Computed values

Q: What does r2SCAN+rVV10 give for Cl3Rb in No. 194?
A: The enthalpy of formation is -1.2 eV/atom.

Task: estimate the r2SCAN+rVV10 result for Ca2HgN in No. 166.
Answer: enthalpy of formation -0.8 eV/atom

Task: estimate the DFT (r2SCAN) result for AgInSn in Fmmm.
Answer: enthalpy of formation 0.0 eV/atom

Task: estimate the DFT (r2SCAN) result for MgTi3N4 in Pm-3m.
Answer: enthalpy of formation -1.8 eV/atom